DD-PBE0 on HSE06 geometries run on zinc-blende GaAs, Be–As complex (Be_{Ga}–As_{Ga}), charge 0, spin 1/2, about Cs symmetry, nucleus: As with 4 As at 2.52 to 2.58 Å, part of the defect, 2.58 Å from the atom with the most spin finished: ⁷⁵As nuclear quadrupole coupling constant = -18.0 MHz, Voronoi spin population of the atom = 0.065 electrons